formula  symmetry  method  result
CaLa7Y4  P-1  r2SCAN  d$_{NN}$(La–La) 3.63 angstrom; first-neighbor distance r(La–Y) 3.64 angstrom; d$_{NN}$(Y–Y) 3.65 angstrom; first-neighbor distance r(Ca–La) 3.77 angstrom
hexagonal SnAgLa$_3$S$_7$  P6$_3$  r2SCAN shifted to the HSE06 gap  n(E ⊥ c) at 589 nm 2.73; refractive index n in the crystallographic c direction at λ = 589 nm 2.69
rhombohedral Pd$_2$FrS$_3$  R$\bar{3}$m  r2SCAN+rVV10  computed bandgap 1.17 eV
orthorhombic PtZr$_3$N  Cmcm  r2SCAN  (ρλ)_max (worst transport axis) 21.6 ×10⁻¹⁶ Ω m²